DFT results

Q: What does PBE+D3(BJ) give for a two-dimensional (2D) nanosheet of Sb2S3 (diantimony trisulfide) (C2/m) (layer count 1)?
A: The energy of cleavage is 0.31 J m⁻².

Q: What does HSE06 give for NaLiNb2O6 (R3)?
A: The theoretical band-gap energy is 4.61 eV.

Task: estimate the PBE result for CoAu (P4/mmm).
Answer: total magnetic moment per atom 0.88 μB per atom

Task: estimate the PBE+D3(BJ) result for a two-dimensional (2D) nanosheet of GaTaTe4 (P2/m) (N = 2 layers).
Answer: DOS within ~0.2 eV of EF 0.415 states/eV per atom